{"formula": "trigonal NiRuCoSi6", "sg": "#156", "xc": "MACE-MPA-0 (machine-learned potential)", "remark": "without LO-TO splitting", "ω_max(Γ) [1/cm]": 358}
{"formula": "SrEu4Mg", "sg": "P4/mmm", "xc": "HSE06 hybrid DFT", "remark": "without LO-TO splitting", "ω_max(Γ) [1/cm]": 163}